DFT results

Formula, Symmetry, Case, Method, Remark, Ideal hydrostatic tensile strength (first maximum of the true stress) [GPa], Mean linear strain ε_eng at σ_peak [%]
CoSi2, Fm-3m, "fluorite-type structure, in hydrostatic tension", RPBE, not checked against measurements, 24.7, 14